Cu6NiPt in P4/mmm, No. 123 | PET-OMat-S (machine-learned potential) | energy of mixing from PtCu3 and NiCu3 in the Pm-3m structure: 7.238 meV/atom
CuSnTi2 in P4/mmm, No. 123, neutral Sn(Ti), 32-atom supercell, elemental reference states | PBEsol | formation energy: 0.74 eV
As4Ni4Ti3 in I-42m, No. 121, Sn(As) (site 2 of 2), substitution level 1/12 | r²SCAN | lattice constant a: 5.613 Å | lattice constant c: 11.06 Å | mean distance from the doped site to its 4 nearest neighbours: 2.543 Å | change in volume per atom: 1.468 %
Al4CO4 (aluminum tetraoxycarbide) in Cmc21, No. 36, Re(Al) (site 3 of 3), substitution level 1/16 | r²SCAN (remark: doubtful: two programs disagree under PBEsol) | largest spin moment on one atom: 0.821 μB